Calculated properties

Crystal & Space group & Case & Theory & Result \\
\hline
delta′-NbN & P63/mmc & -1.5% uniaxial strain along [11-20] & r²SCAN & mean strain normal to the load axis 0.373 % \\
rhombohedral HgNiF6 & R-3 & - & GGA-PBEsol & average volume per atom 12.7 Å^3/atom \\
SnSi7C2 & Imm2 & - & HSE & theoretical band gap 0.00 eV \\
monoclinic Al2Sc2YN5 & C2/m & (001) in-plane biaxial strain of +0.5% & HSE & theoretical minimum vertical band gap 2.256 eV \\
monoclinic CaBaGeS4 & P21/m & ε_[100] = -3%, uniaxial & GGA-PBEsol & electron effective mass m* 0.74 m_e \\
Ti2Co & I4/mmm & +2.4% uniaxial strain along [110], other dimensions held & GGA-PBEsol & near-Fermi-level density of states (DOS, window half-width ≈ 0.2 eV) 0.920 states/eV per atom; mean carrier speed at the Fermi energy 2.745 10⁵ m/s; spin polarization near EF 3.92 %; maximum site-projected spin moment 0.391 μB; energy relative to the unstrained structure 5.830 meV atom⁻¹; uniaxial stress (+ tensile, − compressive) 5.566 GPa \\
orthorhombic PtAg9 & Pmmm & - & GGA-PBEsol & ΔHf 0.01 eV per atom \\
C18H14O2Te2 & P-1 & - & r2SCAN+D3(BJ) & average volume per atom 11.6 Å^3/atom \\